Computed values

formula	case	functional	remark	result
bare Ru(0001)	tricarbonyl(trimethylenemethane)ruthenium adsorbed on a full inhibitor layer of 1-octanethiol (bound by OctSH → C8H17S* + ½ H2; 5.7 per nm²), less one molecule per cell,, 1.57 nm² cell	optB88-vdW//r²SCAN+rVV10	not checked against measurements; the reference layer relaxed to a lower form	molecular E_ads, negative for exothermic adsorption -0.47 eV
pristine (100) surface of TiN	reaction MoO2(acac)2 → MoO2(acac)* + acac* (MoO2(acac)2 = bis(acetylacetonato)dioxomolybdenum), 1.78 nm² supercell	rev-vdW-DF2//r²SCAN+rVV10	r2SCAN+rVV10 missed its lab check on barriers; a higher saddle may lie on the way; crowded by its periodic images; the adsorbed molecule has a nearly broken bond; the saddle may be that of another motion	activation barrier from the adsorbed state 0.92 eV
amorphous HfO₂ surface with an OH density of 6.7 nm⁻²	reaction O-H* + HfCl4 → O-HfCl3* + HCl at a full inhibitor layer of butyl(dimethylamino)dimethylsilane (bound by SiMe2(nBu)(NMe2) + H* → SiC6H15* + C2H7N; 2.5 per nm²), 1.19 nm² supercell, gas pressure 10 Pa	transition-state theory on ωB97M-V//r²SCAN+rVV10	not checked against measurements; from a constrained structure, not a true saddle; one patch of a glass that a learned potential made; the top may be a constrained point on the way into the layer; with estimated vibrations	log10 of the rate constant from the adsorbed state in s⁻¹ at 250 °C -1.6
bare W(110)	H2 adsorbed on a full inhibitor layer of pyrrole (bound by pyrrole → C4H4N* + ½ H2; 4.7 per nm²), 1.48 nm² cell	optB88-vdW//r²SCAN+rVV10	r2SCAN+rVV10 missed its lab check on layers' densities and losses	molecular E_ads, negative for exothermic adsorption -0.05 eV
methylated amorphous SiO₂ with 2.8 Si-CH₃/nm² and 1.4 OH/nm² (model of SiOCH)	reaction O-[C3H9Si]* + Si(NCO)4 → O-Si(NCO)3* + [C3H9Si]NCO at a full inhibitor layer of (dimethylamino)trimethylsilane (bound by SiMe3(NMe2) + H* → SiC3H9* + C2H7N; 0.7 per nm²), 1.45 nm² supercell	HSE06-D3(BJ)//r²SCAN+rVV10	not checked against measurements; one patch of a glass that a learned potential made; the slab may have a lower form	TS energy relative to separated reactants 1.74 eV; activation barrier from the adsorbed state 2.59 eV; final-state energy with products adsorbed, relative to reactants at infinite separation -0.85 eV; ΔE_rxn (separated reactants → separated products) -0.43 eV
pristine Cu(111)	reaction CoCp(CO)2 → Co(C5H5)(CO)* + CO* (CoCp(CO)2 = dicarbonyl(cyclopentadienyl)cobalt), 0.88 nm² supercell	r²SCAN+rVV10	this method missed its lab check on barriers; a structure isn't fully relaxed	activation barrier from the adsorbed state 0.26 eV; TS energy relative to separated reactants -1.07 eV